{"compound": "α-cristobalite SiO2(101) with 4.9 Q³ silanols/nm²", "system": "surface O atom (bonded to Si, and to Si of the adsorbate; 0.1 Å above the adsorbate-free surface's top heavy atom) beside the adsorbed product of the step O-SiMe2(NMe2)* + iPrOH → O-SiMe2(OiPr)* + HNMe2 (earlier: SiMe2(NMe2)2 binds at O-H and loses NMe2 as HNMe2), θ = 0.61 nm⁻²", "method": "r2SCAN on r2SCAN+rVV10 geometries", "remark": "the product may have lower forms", "ground-state Bader charge of O [e]": -1.63, "Bader charge of O with the core hole (hole charge included) [e]": -0.90}
{"compound": "Cl on O's site in a stack of monoclinic HfO2(001) between TaN(001) electrodes", "system": "2.2 Å from the electrode's outer plane at interface 1, at a site bonded to 2 Hf + 1 Ta, 7.5×10¹³ per cm²", "method": "DFT-r2SCAN", "remark": "one site in one model; not checked against measurements", "formation energy with the electron reservoir at the electrode Fermi level and Cl2 and O2 molecules as the atomic reservoirs [eV]": 4.65}
{"compound": "Ti2InN", "space_group": "P63/mmc", "system": "r2SCAN structure", "method": "DFT-PBEsol", "ballistic-limit conductance per cross-sectional area, current crossing the (0001) plane [×10¹⁵ S/m²]": 0.456, "ballistic-limit conductance per cross-sectional area, current crossing the (10-10) plane [×10¹⁵ S/m²]": 0.387, "ballistic-limit conductance per cross-sectional area, current crossing the (11-20) plane [×10¹⁵ S/m²]": 0.388, "ballistic-limit conductance per cross-sectional area, current crossing the (10-11) plane [×10¹⁵ S/m²]": 0.393}
{"compound": "amorphous In-Ga-Zn oxide (In:Ga:Zn = 10:1:1)", "system": "60 In atoms, defect-free, quenched sample 4", "method": "DFT-r2SCAN", "remark": "not checked against measurements; a learned potential made the glass", "average initial-state In 1s binding energy shift of the 28 atoms coordinated by 5 O, relative to the average over all In atoms [eV]": 0.04, "average initial-state In 1s binding energy shift of the 29 atoms coordinated by 6 O, relative to the average over all In atoms [eV]": -0.05}
{"compound": "Fe–Cu pair (neutral atoms, isolated)", "system": "different orbitals for different spins, lowest state found", "method": "scalar-relativistic r2SCAN", "expectation value of the total spin-squared operator S² at r = 0.25 Å": 0.83, "expectation value of the total spin-squared operator S² at r = 0.3 Å": 0.79, "expectation value of the total spin-squared operator S² at r = 0.35 Å": 0.76, "expectation value of the total spin-squared operator S² at r = 0.4 Å": 3.76, "expectation value of the total spin-squared operator S² at r = 0.45 Å": 0.75, "expectation value of the total spin-squared operator S² at r = 0.5 Å": 1.15}
{"compound": "platinum silicide", "space_group": "Pnma, #62", "system": "randomly distributed substitutional Si on Pt sites, Pt-site fraction 24%, overall site fraction 12.0/100", "method": "r2SCAN on PBEsol geometries", "remark": "the perfect host distorts too; the lattice partly rebuilt itself on relaxing; a cell changed shape, which a film might not allow; not fully relaxed", "N(EF) [states/(eV atom)]": 0.26}
{"compound": "amorphous InGaZnO4 of low density (4.75 g/cm³)", "system": "O atom (bonded to 1 In, 1 Ga and 2 Zn; 2.73 Å from the defect) at an O vacancy holding one H (charge +1; as H on metal; the missing O was bonded to 1 In, 2 Ga and 1 Zn; nearest metals Ga at 1.9 Å, Ga at 2.2 Å, In at 2.3 Å, Zn at 2.5 Å and Ga at 3.0 Å)", "method": "DFT-r2SCAN", "remark": "not checked against measurements; a learned potential made the glass; without the cell's charged background, about 0.2 eV higher per unit of positive charge; with the core hole its sign may differ", "O 1s binding energy shift without final-state effects, relative to the O average in the defect-free film [eV]": 0.95, "O 1s binding energy shift without final-state effects, relative to the same atom in the absence of the defect [eV]": 0.24}
{"compound": "Co_5 cluster on a 1T-HfS2 monolayer", "system": "most stable configuration found, no reaction with the surface", "method": "DFT-PBEsol", "remark": "the same calculation in r2SCAN+rVV10 missed its lab check; rests on an intact structure that is metastable against reacting with the surface; the flat form isn't level", "Eb/n relative to isolated adatoms (positive = attractive) [eV]": -0.09, "adatom detachment energy (one atom, final state an isolated adatom) [eV]": -0.16, "excess energy per atom relative to the bulk metal [eV]": 1.06, "cohesive energy per atom of the adsorbed cluster, including its bonding to the surface, vs. free atoms (positive = bound) [eV]": 4.76, "binding energy relative to separate adsorbed clusters of 3 and 2 atoms (positive if bound) [eV]": -0.03}
{"compound": "bare TiN(100)", "system": "TiCl4 adsorbed on a full inhibitor layer of acetylacetone (enol) (bound by Hacac → C5H7O2* + ½ H2; 3.4 per nm²), less one molecule per cell,, 1.78 nm² cell, gas at 10 Pa", "method": "transition-state theory on r2SCAN+rVV10", "remark": "not checked against measurements; it binds more strongly between the inhibitors; the adsorbed precursor is ionized, so this holds only at about one per cell; with estimated vibrations", "log10(θ) at adsorption-desorption equilibrium for the intact molecule, 250 °C, reactions ignored": -3.6}
{"compound": "aqueous oxidation of the Si-Si bond of SiH3-SiH3 (a cluster model of silicon) by H2O2", "system": "3 additional explicit water molecules, 1 M etchant, stepwise oxidation", "method": "ωB97M-V/C-PCM//B3LYP-D4", "remark": "this method missed its lab check; the change with temperature is unreliable", "log₁₀(k_TST/s⁻¹) per bond (80 °C, [etchant] = 1 M)": -10.0}
{"compound": "gas-phase dissociative electron attachment e⁻ + SiCpMe → SiMe + Cp⁻", "method": "CCSD(T)//ωB97X-D3(BJ)", "remark": "not checked against measurements", "0 K thermochemical threshold energy [eV]": 1.21}
{"compound": "Hf5Sn3", "space_group": "P63/mcm, #193", "system": "after r2SCAN structural relaxation", "method": "HSE06 + Boltzmann transport with a constant mean free path", "remark": "the same calculation in r2SCAN missed its lab check", "Hall carrier density at 295 K from the absolute value of the average Hall coefficient [×10²² cm⁻³]": 1.34, "Hall mobility per nm of mean free path at 295 K [cm²/(V s)]": 1.67}